DFT results

adsorbed CH₃CH₂NHCH₃ on Ir(111)
functional: rev-vdW-DF2
closest N(ads)–Ir(surf) contact: 2.20 Å
C-C bond length of the adsorbed species: 1.51 Å
d_max(C-N) within the adsorbate: 1.50 Å